Crystal; System; Theory; Remark; Result
Ti at the Rh(111)/TiN(111) coincidence interface with N-terminated TiN; one solute atom per 1.00 nm², matched at 16:13 surface cells, rotated by 13.9°, TiN strained by -0.4% and -0.4%; r2SCAN; "not checked against measurements; an idealized interface, with no sites tried inside the TiN; the host has moments that may be an artifact"; surface segregation energy, substitutional solute in bulk Rh to the Rh fracture surface, negative if bound -0.32 eV
Al solute atom at the Σ3 (111) symmetric tilt grain boundary about [1-10] in fcc Rh; one solute atom per 0.75 nm²; r2SCAN; "not checked against measurements; the host has moments that may be an artifact"; surface binding energy of the solute relative to a substitutional site in bulk Rh, negative for binding, at the most stable site on either fracture surface -0.29 eV
Cu segregant at the Ta-terminated Rh(111)/WC-type TaN(0001) coincidence interface; one solute atom per 1.00 nm², matched at 16:13 surface cells, rotated by 13.9°, TaN strained by 1.5% and 1.5%; r2SCAN; "not checked against measurements; an idealized interface, with no sites tried inside the TaN; the host has moments that may be an artifact; the conductor would break within itself first"; surface segregation energy, substitutional solute in bulk Rh to the Rh fracture surface, negative if bound -0.40 eV
Cl at the coherent interface of Rh(111) with Ru(0001); one solute atom per 0.75 nm², matched at 1:1 surface cells, rotated by 0°, Ru strained by -0.6% and -0.6%; r2SCAN; "not checked against measurements; an idealized interface, with no sites tried inside the Ru; the host has moments that may be an artifact; the conductor would break within itself first"; surface segregation energy, substitutional solute in bulk Rh to the Rh fracture surface, negative if bound -4.99 eV
Co at the Rh(111)/β-Si3N4(0001) coincidence interface; one solute atom per 1.56 nm², matched at 25:3 surface cells, rotated by 30°, Si3N4 strained by 2% and 2%; r2SCAN; "not checked against measurements; an idealized interface, with no sites tried inside the Si3N4; the host has moments that may be an artifact"; surface segregation energy, substitutional solute in bulk Rh to the Rh fracture surface, negative if bound -0.29 eV
Rh(111)/Si-terminated 3C-SiC(111) coincidence interface containing P; one solute atom per 0.75 nm², matched at 4:3 surface cells, rotated by 30°, SiC strained by 0.7% and 0.7%; r2SCAN; "not checked against measurements; an idealized interface, with no sites tried inside the SiC; the conductor would break within itself first"; surface segregation energy, substitutional solute in bulk Rh to the Rh fracture surface, negative if bound -1.83 eV
Ru at the coincidence interface of Rh(111) with O-terminated α-quartz SiO2(0001); one solute atom per 0.81 nm², matched at 13:4 surface cells, rotated by 13.9°, SiO2 strained by -1.5% and -1.5%; r2SCAN; "not checked against measurements; an idealized interface, with no sites tried inside the SiO2; the host has moments that may be an artifact; the fracture surfaces are metastable; the bare oxygen-rich face may have a lower form"; surface segregation energy, substitutional solute in bulk Rh to the Rh fracture surface, negative if bound 0.02 eV
Ni at the coincidence interface of Rh(111) with Al-terminated α-Al2O3(0001); one solute atom per 0.75 nm², matched at 3:1 surface cells, rotated by 30°, Al2O3 strained by -2.2% and -2.2%; r2SCAN; "not checked against measurements; an idealized interface, with no sites tried inside the Al2O3; the cell's two interfaces act on each other across the thin layer; the host has moments that may be an artifact"; surface segregation energy, substitutional solute in bulk Rh to the Rh fracture surface, negative if bound -0.22 eV
Cl at the coincidence interface of Rh(111) with N-terminated wurtzite AlN(000-1); one solute atom per 0.75 nm², matched at 4:3 surface cells, rotated by 30°, AlN strained by -0.1% and -0.1%; r2SCAN; "not checked against measurements; an idealized interface, with no sites tried inside the AlN"; surface segregation energy, substitutional solute in bulk Rh to the Rh fracture surface, negative if bound -4.99 eV